First-principles data

Task: estimate the r2SCAN+U result for MoB2O6 (space group C2).
Answer: theoretical least direct gap 3.26 eV